MnPd4Cu3Ni (Fmm2), at 2 GPa by r²SCAN -> V/N 13.1 Å3/atom
VAlO3 (P6_3/mmc, no. 194), AFM ↑↓↑↓ by HSE06 (remark: doubtful) -> calculated band-gap energy 3.04 eV
PoBiBr (P3m1, no. 156) by optB88-vdW -> effective mass of electrons 0.13 m_0
Fe2CoPdNi4 (P4/mmm, no. 123) by HSE06 -> N(E) within ~0.2 eV of EF 0.279 states/eV per atom, spin polarization ratio near the Fermi energy -42.60 %, maximum spin magnetic moment on a single atom 3.556 Bohr magnetons